First-principles data

lutetium zirconium oxide Lu$_2$Zr$_2$O$_7$ in C2/m, (1 1 0)-oriented surface, 16.3 Å thick layer; HSE06 hybrid DFT; electron affinity: 2.5 eV
Pt$_2$S$_3$Se, two-dimensional (2D) nanosheet; r2SCAN meta-GGA (remark: doubtful); electron affinity: 4.8 eV